{"formula": "Mg1 O2 Sn1", "sg": "Pm", "case": "using the CdSnO2 cell parameters", "xc": "rev-vdW-DF2", "⟨d_NN⟩ [Å]": 2.091, "mean bond length between the Mg site and its 4 nearest neighbours [Å]": 2.143}
{"formula": "In1 S1 Sc1 Te2", "case": "atomically thin sheet", "xc": "PBEsol", "⟨d_NN⟩ [Å]": 2.738, "thickness d from the bottommost to the topmost atom [Å]": 6.511, "unit cell dimension a [Å]": 4.032, "mean bond length between the Sc site and its 3 nearest neighbours [Å]": 2.513}
{"formula": "alpha-Si3N4", "case": "+1.6% axial strain along [0001] at fixed cross-section", "xc": "PBEsol", "⟨d_NN⟩ [Å]": 1.741, "distance from nitrogen to the closest atom in its first coordination shell [Å]": 1.738, "distance from N to its farthest first-shell neighbor [Å]": 1.765}
{"formula": "Hf4 N5 Zr1", "sg": "I4/m", "case": "(001) plane strained biaxially by +1.6%, remaining dimensions unchanged", "xc": "r2SCAN", "⟨d_NN⟩ [Å]": 2.264, "distance from nitrogen to the closest atom in its first coordination shell [Å]": 2.264, "distance from N to its farthest first-shell neighbor [Å]": 2.353}
{"formula": "Cd1 Mg5 O6", "sg": "Cm", "case": "using the Mg5ZnO6 cell parameters", "xc": "PBEsol", "⟨d_NN⟩ [Å]": 1.992, "mean bond length between the Cd site and its 5 nearest neighbours [Å]": 2.165}
{"formula": "Al3 N4 Ti1", "sg": "Pm-3m", "case": "using the TiGa3N4 cell parameters", "xc": "PBE", "⟨d_NN⟩ [Å]": 2.151, "mean bond length between the Al site and its 6 nearest neighbours [Å]": 2.151}
{"formula": "21R-SiC", "case": "(0001) plane strained biaxially by +1.6%, remaining dimensions unchanged", "xc": "PBEsol", "⟨d_NN⟩ [Å]": 1.898, "distance from carbon to the closest atom in its first coordination shell [Å]": 1.896, "distance from C to its farthest first-shell neighbor [Å]": 1.912}
{"formula": "Ba1 Ca1 Hf2 O6", "sg": "P4/mmm", "case": "using the BaCaTi2O6 cell parameters", "xc": "LDA", "⟨d_NN⟩ [Å]": 2.085, "mean bond length between the Hf site and its 6 nearest neighbours [Å]": 1.941}
{"formula": "Cu1 Ga1 Pt1", "sg": "F-43m", "case": "using the PtCuAl cell parameters", "xc": "PBEsol", "⟨d_NN⟩ [Å]": 2.461, "mean bond length between the Ga site and its 4 nearest neighbours [Å]": 2.461}
{"formula": "Cu2 Ga1 In1 O4", "sg": "Pnnm", "case": "(100) plane strained biaxially by +2%, remaining dimensions unchanged", "xc": "PBE", "⟨d_NN⟩ [Å]": 1.951, "distance from copper to the closest atom in its first coordination shell [Å]": 1.892, "distance from Cu to its farthest first-shell neighbor [Å]": 1.900}
{"formula": "Ga3NPAs", "sg": "Cm", "case": "+1% biaxial strain in the (001) plane, other dimensions held", "xc": "PBEsol", "⟨d_NN⟩ [Å]": 2.125, "distance from phosphorus to the closest atom in its first coordination shell [Å]": 2.339, "distance from P to its farthest first-shell neighbor [Å]": 2.399}
{"formula": "GeZrTa2O8", "sg": "P-4m2", "case": "on the lattice of HfZrTa2O8", "xc": "PBE", "⟨d_NN⟩ [Å]": 2.096, "mean bond length between the Ge site and its 4 nearest neighbours [Å]": 2.215}
{"formula": "Hf1 Ni1 Si1", "sg": "F-43m", "case": "+2.25% axial strain along [001] at fixed cross-section", "xc": "PBEsol", "⟨d_NN⟩ [Å]": 2.502, "distance from hafnium to the closest atom in its first coordination shell [Å]": 2.502, "distance from Hf to its farthest first-shell neighbor [Å]": 2.502}
{"formula": "Ni2 Si2 Y1", "sg": "I4/mmm", "case": "(001) plane strained biaxially by +2.25%, remaining dimensions unchanged", "xc": "PBEsol", "⟨d_NN⟩ [Å]": 2.464, "distance from silicon to the closest atom in its first coordination shell [Å]": 2.307, "distance from Si to its farthest first-shell neighbor [Å]": 2.448}
{"formula": "Fe7 Ni1", "sg": "Im-3m", "case": "(111) plane strained biaxially by +1.6%, remaining dimensions unchanged", "xc": "PBE", "⟨d_NN⟩ [Å]": 2.476, "distance from iron to the closest atom in its first coordination shell [Å]": 2.476, "distance from Fe to its farthest first-shell neighbor [Å]": 2.512}
{"formula": "zinc-blende GeC", "sg": "F-43m", "case": "+2% biaxial strain in the (001) plane, other dimensions held", "xc": "PBEsol", "⟨d_NN⟩ [Å]": 2.003, "distance from germanium to the closest atom in its first coordination shell [Å]": 2.003, "distance from Ge to its farthest first-shell neighbor [Å]": 2.003}
{"formula": "As1 Nb3 P2", "sg": "C2", "case": "(100) plane strained biaxially by +2.4%, remaining dimensions unchanged", "xc": "r2SCAN", "⟨d_NN⟩ [Å]": 2.579, "distance from As to its farthest first-shell neighbor [Å]": 2.678}
{"formula": "Hg1 Mg1 Se1 Te1", "sg": "R3m", "case": "+2.25% shear deformation between [11-20] and [0001]", "xc": "PBEsol", "⟨d_NN⟩ [Å]": 2.675, "distance from mercury to the closest atom in its first coordination shell [Å]": 2.675, "distance from Hg to its farthest first-shell neighbor [Å]": 2.778}
{"formula": "Al1 Br4 Li1", "case": "atomically thin sheet", "xc": "PBE", "⟨d_NN⟩ [Å]": 2.538, "thickness d from the bottommost to the topmost atom [Å]": 2.970, "unit cell dimension a [Å]": 3.761, "b [Å]": 6.635, "mean bond length between the Br site and its 3 nearest neighbours [Å]": 2.628}
{"formula": "Ni2 Pd1 Pt1 Si4", "sg": "Pm", "case": "(100) plane strained biaxially by +2.4%, remaining dimensions unchanged", "xc": "PBEsol", "⟨d_NN⟩ [Å]": 2.358, "distance from platinum to the closest atom in its first coordination shell [Å]": 2.419, "distance from Pt to its farthest first-shell neighbor [Å]": 2.917}
{"formula": "Al1 As1 B1 N1", "sg": "P3m1", "case": "using the AlBNP cell parameters", "xc": "rev-vdW-DF2", "⟨d_NN⟩ [Å]": 1.964, "mean bond length between the As site and its 3 nearest neighbours [Å]": 2.307}
{"formula": "zinc blende AlAs", "sg": "F-43m", "case": "+6.75% shear deformation between [110] and [001]", "xc": "PBEsol", "⟨d_NN⟩ [Å]": 2.432, "distance from arsenic to the closest atom in its first coordination shell [Å]": 2.432, "distance from As to its farthest first-shell neighbor [Å]": 2.494}
{"formula": "Re1 S2 Se2 V1", "case": "atomically thin sheet", "xc": "PBEsol", "⟨d_NN⟩ [Å]": 2.378, "thickness d from the bottommost to the topmost atom [Å]": 3.156, "unit cell dimension a [Å]": 3.151, "b [Å]": 5.476, "mean bond length between the V site and its 6 nearest neighbours [Å]": 2.395}
{"formula": "CsLaNb2O7", "sg": "P4/mmm", "case": "+2% uniaxial strain along [100], other dimensions held", "xc": "PBE", "⟨d_NN⟩ [Å]": 2.133, "distance from oxygen to the closest atom in its first coordination shell [Å]": 1.786, "distance from O to its farthest first-shell neighbor [Å]": 2.239}
{"formula": "C1 Hf4 N3", "sg": "Pm-3m", "case": "(001) plane strained biaxially by +1%, remaining dimensions unchanged", "xc": "r2SCAN", "⟨d_NN⟩ [Å]": 2.271, "distance from nitrogen to the closest atom in its first coordination shell [Å]": 2.271, "distance from N to its farthest first-shell neighbor [Å]": 2.294}
{"formula": "Ba1 O9 Sn1 Sr2 Ti2", "sg": "P3m1", "case": "(11-20) plane strained biaxially by +3%, remaining dimensions unchanged", "xc": "PBE", "⟨d_NN⟩ [Å]": 2.110, "distance from barium to the closest atom in its first coordination shell [Å]": 2.840, "distance from Ba to its farthest first-shell neighbor [Å]": 3.138}
{"formula": "C1 W1", "sg": "P6_3mc", "case": "using the WN cell parameters", "xc": "PBE", "⟨d_NN⟩ [Å]": 2.014, "mean bond length between the C site and its 4 nearest neighbours [Å]": 2.061}
{"formula": "NaMnF4", "sg": "P21/c", "case": "+3% biaxial strain in the (001) plane, other dimensions held", "xc": "PBE", "⟨d_NN⟩ [Å]": 1.945, "distance from manganese to the closest atom in its first coordination shell [Å]": 1.853, "distance from Mn to its farthest first-shell neighbor [Å]": 1.893}
{"formula": "Al1 N1", "case": "atomically thin sheet", "xc": "LDA", "⟨d_NN⟩ [Å]": 1.789, "thickness d from the bottommost to the topmost atom [Å]": 0.000, "unit cell dimension a [Å]": 3.098, "mean bond length between the Al site and its 3 nearest neighbours [Å]": 1.789}
{"formula": "Ge5 Si5 Sn2", "sg": "P1", "case": "+1.5% shear deformation between [010] and [001]", "xc": "r2SCAN", "⟨d_NN⟩ [Å]": 2.443, "distance from germanium to the closest atom in its first coordination shell [Å]": 2.402, "distance from Ge to its farthest first-shell neighbor [Å]": 2.570}
{"formula": "Co3 Ge1 Pd3 Si2", "sg": "Pm", "case": "+6.75% shear deformation between [001] and [010]", "xc": "PBEsol", "⟨d_NN⟩ [Å]": 2.298, "distance from silicon to the closest atom in its first coordination shell [Å]": 2.196, "distance from Si to its farthest first-shell neighbor [Å]": 2.842}
{"formula": "MnFe4Pt2Ni3", "sg": "Pm", "case": "+1% uniaxial strain along [010], other dimensions held", "xc": "PBE", "⟨d_NN⟩ [Å]": 2.528, "distance from nickel to the closest atom in its first coordination shell [Å]": 2.517, "distance from Ni to its farthest first-shell neighbor [Å]": 2.694}